Calculations on hexagonal RaCO$_{3}$ (space group No. 186) (substrate: Ti(0001)) with r2SCAN meta-GGA yield an epitaxial strain on Ti(0001) (best simple match) of 6.4 %, a misfit strain for the best symmetry-preserving match to Ti(0001) of 6.4 % and a minimum matching area on Ti(0001) within 2% lattice mismatch of 231 Å².